First-principles data

compound	symmetry	system	method	remark	result
Sr₅As₂P₆	C2/m	-	r2SCAN + SOC	-	r2SCAN gap with the coupling 1.31 eV
ZrRh₄Zn₂Sn	P4/mmm	-	r²SCAN	-	bulk modulus 191 GPa
Sc2Co5B4	Fmmm	-	r²SCAN	-	elastic constant (C11) 424 GPa; elastic constant (C12) 101 GPa; elastic constant (C13) 119 GPa; elastic constant (C22) 309 GPa; elastic constant (C23) 176 GPa; elastic constant (C33) 408 GPa
Tl₂Fe₂Cl₇	Cm	-	r2SCAN+U+rVV10	-	bulk over shear modulus 2.68; longitudinal sound speed 1.86 km/s; transverse sound speed 0.93 km/s; mean sound speed 1.04 km/s; Debye temperature 100 K; minimum lattice thermal conductivity 0.21 W/(m K)
V₃Mn₄Ge	Pmmm	-	r²SCAN	metallic, and in good metals electrons carry most of the heat	bulk over shear modulus 1.36; longitudinal sound speed 5.52 km/s; transverse sound speed 3.37 km/s; mean sound speed 3.72 km/s; Debye temperature 462 K; minimum lattice thermal conductivity 1.2 W/(m K)
Ba₅Sm₈Mn₄O₂₁	I4/m	-	r2SCAN+U shifted to the HSE06 gap	-	refractive index at 589 nm (across c) 2.07; refractive index at 589 nm (along c) 2.04
Sc₂RhPdGa₄	Amm2	-	r²SCAN	-	bulk modulus 122 GPa
6H-perovskite NaBa₃Ir₂O₉	-	-	r²SCAN	-	net moment 0.0 μB per atom
Ti₄Ru₃Cu	Pmmm	-	r²SCAN	-	mean interband ε2 from 800 to 2500 nm 29
Hf₄SnC₂Sb	P6̄m2	Mössbauer hyperfine parameters of 121Sb	r²SCAN	-	isomer shift against InSb (Sb) 0.56 mm/s; quadrupole coupling (Sb) 6.98 mm/s; field gradient Vzz (Sb) -15.9 ×10²¹ V/m²; field gradient's asymmetry (Sb) 0.00
Ca₂Ir₂Zn	C2/c	-	r²SCAN	-	magnetisation 0.068 T; spin polarisation at Fermi level 5 %
Au₄Zn₂In	R3̄m	-	r²SCAN	-	mean Bader charge (Au) -0.51 e; mean Bader charge (Zn) 0.61 e; mean Bader charge (In) 0.80 e